Computed values

## NbHF4 + H2 → NbH2F3 + HF TS (protolysis, gas phase), reaction path with 2S+1 = 1
ωB97X-D3(BJ) results
d(Nb–F) of the breaking bond: 2.18 Å
Nb-F Mayer bond order (breaking bond): 0.41
H–H distance of the bond being broken: 1.05 Å
breaking H···H Mayer bond order: 0.33
bond-forming Nb···H distance: 1.89 Å
Mayer bond order of the incipient Nb···H bond: 0.63

## encounter complex in the gas-phase protolytic reaction of NbF5 with CH3SH yielding Nb(CH3S)F4 and HF, singlet state
ωB97X-D3(BJ) results
distance between the Nb and F atoms whose bond is broken in the reaction: 1.87 Å
bond order (Mayer) of the Nb–F bond broken on going from reactants to products: 0.92
distance between the H and S atoms whose bond is broken in the reaction: 1.34 Å
bond order (Mayer) of the H–S bond broken on going from reactants to products: 0.95
Nb-S bond distance (bond that forms during the reaction): 2.72 Å
Nb-S MBO (bond formed on reaction): 0.49